[optB86b-vdW] bilayer of H-WSTe (S-W-Te from the bottom) in AbA BcB stacking, site letters run upward through the stack, cations lowercase and anions uppercase (remark: not checked against measurements; rough, as the gap is nearly or fully closed; sensitive to the choice of valence shells): interlayer gap Δz between the interfacial atomic planes = 3.200 Å